tetragonal Lu3Ni2Au in P4/mmm, tetragonal
functional: r2SCAN
E_form: -0.59 eV per atom

cubic KLiRbIrH6 in F-43m, cubic
functional: r2SCAN
average volume per atom: 14.2 A^3/atom

hexagonal HfZrCSe in P-6m2, hexagonal
functional: rSCAN
N(E) within ~0.2 eV of E_F: 0.178 states/eV per atom

NaFeO3 in R-3c, on the lattice of NaRuO3
functional: r2SCAN
remark: doubtful: the cells may differ in a second way, such as a distortion that only some of them made, so their differences needn't come from the stated change
theoretical band gap: 0.00 eV

LaNaSeTe in R-3m
functional: PBEsol
remark: without LO-TO splitting
highest Γ-point phonon frequency: 184 1/cm

tetragonal YCuMnGe2 in I-4m2, tetragonal, +1.5% uniaxial strain along [110]
functional: HSE06
average volume per atom: 18.1 A^3/atom

hexagonal CuCNS in P6_3mc, hexagonal, +3.6% shear strain between [0001] and [1-100]
functional: PBEsol
static relative permittivity: 5.7

Ba3Ca3BiSb2H3 in R32
functional: SevenNet-0 (machine-learned potential)
bulk modulus: 26 GPa

orthorhombic NaBiHf2O6 in Imm2, orthorhombic, -2% uniaxial strain along [001]
functional: MACE-MPA-0 (machine-learned potential)
E_strained − E_unstrained: 2.788 meV per atom
applied uniaxial stress (σ > 0 for tension): -3.284 GPa

tetragonal Na2MgH4 in I4/mmm, tetragonal
functional: PBEsol
remark: doubtful
hole conductivity effective mass (directional harmonic mean): 0.959 m₀

tetragonal MgSnHg2S4 in I-42m, tetragonal
functional: HISS
theoretical direct band gap: 2.441 eV
hole conductivity effective mass (directional harmonic mean): 0.690 m₀

tetragonal MoFe2ScN in P4/mmm, tetragonal
functional: WC
remark: doubtful: it includes the strain energy of another functional's geometry
E_form: -0.33 eV per atom